Computed values

[r²SCAN + dilute-defect thermodynamics] Rh2Si (Pnma, No. 62), V_Rh, Rh site, Wyckoff 4c, nearest neighbor Si, dNN = 2.39 Å (remark: not checked against measurements): effective energy of formation of the defect at low temperature, stoichiometric crystal = 1.46 eV
[PBEsol + dilute-defect thermodynamics] Os2Al3 (I4/mmm, No. 139), V_Al, Al (2a) site (remark: not checked against measurements): effective energy of formation of the defect at low temperature, stoichiometric crystal = 3.85 eV